DFT results

compound, symmetry, case, functional, remark, lowest zone-center optical phonon frequency (negative if imaginary) [1/cm]
monoclinic S₂Se₃TeZn₆, "Pm, No. 6", -, PET-MAD-S 1.6 (machine-learned potential), -, 49.60
orthorhombic C₄Hf₅N, "Immm, No. 71", -, PBEsol, -, 104.4
WCo4Ga3, P4/mmm, -, PBEsol, -, 85.52
rhombohedral C₃Hf₂NV₂, "R3̄m, No. 166", -, PET-MAD-S 1.6 (machine-learned potential), -, 91.91
orthorhombic Ta₁₁W, "Cmmm, No. 65", -, EAM (force field), -, 70.09
tetragonal GaNi₄SnTi₂, "P4/mmm, No. 123", -, HSE06, -, 79.77
triclinic C₁₆H₃₀Si₂, "P1̄, No. 2", -, PET-OMAD-S+D3(BJ) (machine-learned potential), -, 33.06
rhombohedral Co₅Ni₂RhRu₂, "R3̄m, No. 166", -, SevenNet-l3i5 (machine-learned potential), -, 61.64
Y2MnNi4As3, P-4m2, -, MACE-MPA-0 (machine-learned potential), -, 63.52
tetragonal Ge₃Hg₄Sr, "P4/mmm, No. 123", -, PBEsol, -, 15.39
trigonal Ga₂Pt₂Sn, "P3̄m1, No. 164", -, HSE12, -, 65.43
cubic NbPt₇, "Fm3̄m, No. 225", -, GFN1-xTB (tight binding), -, -58.09
trigonal AgSbSn, "P3m1, No. 156", -, PET-OMAD-S (machine-learned potential), -, 83.95
tetragonal AgMoZr₂, "P4/mmm, No. 123", -, N12, -, 83.65
SrGd2NiO5, Immm, -, PET-OMat-S (machine-learned potential), -, -70.39
triclinic C₁₂H₁₆Cl₂AgN₄O₈, "P1̄, No. 2", -, r2SCAN+D3(BJ), -, 42.55
orthorhombic Ce₅P₄S, "Immm, No. 71", -, PET-OMat-S (machine-learned potential), -, 68.71
MgZnGa, I4mm, -, PBEsol, -, 121.6
tetragonal In₅NiY, "P4/mmm, No. 123", -, PET-OMat-S (machine-learned potential), -, 64.01
In4Al2Sb3As3, P-4m2, -, GAM, -, 35.38
tetragonal Al₅CoPt₄, "P4/mmm, No. 123", -, PBEsol, -, 44.47
rhombohedral Al₃Cu₄, "R3, No. 146", -, EAM (force field), -, 133.9
tetragonal CO₂, "P4₂/mnm, No. 136", -, rVV10, -, 98.43
cubic CoNbV₄, "F4̄3m, No. 216", -, r²SCAN, doubtful, 128.6
tetragonal CoNb₂Zn, "P4/mmm, No. 123", -, HSE06, -, 130.9
monoclinic CdGeNa₂Se₃Te, "Cm, No. 8", -, MACE-MPA-0 (machine-learned potential), -, 41.69
double perovskite Ba₂CdO₆W, -, -, LDA+U, -, -95.84
rhombohedral AsAt₃, "R3̄, No. 148", -, PET-MAD-S 1.6+D3(BJ) (machine-learned potential), -, 26.99
cubic BPt₆Zr₂, "Fm3̄m, No. 225", -, PET-MAD-S 1.6 (machine-learned potential), -, 53.06
monoclinic As₂C₂F₁₂N₂Te₄, "P2₁/c, No. 14", under 8 GPa, r2SCAN+D3(BJ), -, 24.28
tetragonal Al₄CoPt₂, "P4/mmm, No. 123", -, PBEsol, -, 99.49
orthorhombic AlGa₂NiRu₂Ti₃, "Amm2, No. 38", -, SevenNet-0 (machine-learned potential), -, 75.61